Computed values

## Ti2TaVGe2 (P-4m2)
PBEsol results
density of states within about 0.2 eV of the Fermi level: 0.554 states/eV per atom

## Ti2NbIr (Ama2)
GAM results
density of states within about 0.2 eV of the Fermi level: 1.041 states/eV per atom

## CoCuAl (P4/nmm)
r²SCAN results
density of states within about 0.2 eV of the Fermi level: 0.591 states/eV per atom
spin polarisation near the Fermi level: -53.73 %
largest spin moment on one atom: 1.617 μB

## Ag5Sn (C2), -1% (100) biaxial strain
PBEsol results
density of states within about 0.2 eV of the Fermi level: 0.272 states/eV per atom
energy relative to the unstrained cell: 1.292 meV/atom
mean in-plane stress, positive in tension: -1.216 GPa

## ordered Sn0.375Si0.625 (R3m)
MGGAC results
density of states within about 0.2 eV of the Fermi level: 0.131 states/eV per atom

## PdNi2Al3 (P4/mmm)
r2SCAN+rVV10 results
density of states within about 0.2 eV of the Fermi level: 0.373 states/eV per atom

## TmBi2O4Br (P4/mmm)
v2-sregTM results
density of states within about 0.2 eV of the Fermi level: 0.642 states/eV per atom
spin polarisation near the Fermi level: -100 %
largest spin moment on one atom: 1.913 μB

## HfTiCN (P2/m)
r²SCAN results
density of states within about 0.2 eV of the Fermi level: 0.294 states/eV per atom